First-principles data

crystal & space group & theory & remark & result \\
\hline
KNaPdS2 & Cmc21 & r2SCAN & doubtful & reciprocal of the direction-averaged inverse hole effective mass 2.313 m0 \\
Sc2LiAgHf2Se8 & Imm2 & PBEsol & - & reciprocal of the direction-averaged inverse hole effective mass 0.309 m0; enthalpy of mixing ΔH$_{mix}$ from the Imma end members ScLiHfSe$_{4}$ and ScAgHfSe$_{4}$ 0.421 meV per atom \\